Q: What does r2SCAN+rVV10 give for the Ag(i) defect in h-boron nitride [P63/mmc, hexagonal]?
A: The distance from the Ag atom to its nearest neighbour, N (charge +1) is 2.19 Å, the distance from the Ag atom to its nearest neighbour, B (charge 0) is 2.21 Å and the distance from the Ag atom to its nearest neighbour, B (charge -1) is 2.30 Å.

Q: What does HSE06 give for Ag on Al's site in wurtzite AlN [P63mc]?
A: The distance from the Ag atom to its nearest neighbour, N (charge +1) is 2.12 Å, the displacement of the Ag atom from the lattice site (charge +1) is 0.01 Å, the distance from the Ag atom to its nearest neighbour, N (charge 0) is 2.12 Å, the displacement of the Ag atom from the lattice site (charge 0) is 0.07 Å, the distance from the Ag atom to its nearest neighbour, N (charge -1) is 2.14 Å and the displacement of the Ag atom from the lattice site (charge -1) is 0.02 Å.

Q: What does HSE06 give for interstitial Ag in InAl7N8 [Cm] (an ordered alloy)?
A: The distance from the Ag atom to its nearest neighbour, N (charge +2) is 2.05 Å, the distance from the Ag atom to its nearest neighbour, N (charge +1) is 2.03 Å and the distance from the Ag atom to its nearest neighbour, N (charge -1) is 2.12 Å.

Q: What does DD-RSH-CAM give for the Ag(Ga) defect in hexagonal gallium mononitride?
A: The distance from the Ag atom to its nearest neighbour, N (charge -2) is 2.22 Å and the displacement of the Ag atom from the lattice site (charge -2) is 0.12 Å.

Task: estimate the r²SCAN result for the Ag(Si) defect in β-trisilicon tetranitride.
Answer: distance from the Ag atom to its nearest neighbour, N (charge +1) 1.95 Å, displacement of the Ag atom from the lattice site (charge +1) 0.37 Å, distance from the Ag atom to its nearest neighbour, N (charge -2) 2.05 Å, displacement of the Ag atom from the lattice site (charge -2) 0.10 Å, distance from the Ag atom to its nearest neighbour, N (charge -3) 2.07 Å and displacement of the Ag atom from the lattice site (charge -3) 0.34 Å